Simulation summary

| compound | space group | case | theory | remark | result |
|---|---|---|---|---|---|
| Bi2InTl(100) | Pmma | 9.7 Å film | DFT (PBEsol) | - | average nearest-neighbour interatomic distance 3.224 angstrom; slab thickness d between the centres of the outermost atoms 7.674 angstrom; smallest interatomic separation 3.103 angstrom |
| AlGaInN3 | P3m1 | cadmium-on-indium substitution (site 1 of 2), 1 in 6 | DFT (PBE) | doubtful: it includes the strain energy of another functional's geometry | substitutional energy 1.6 eV |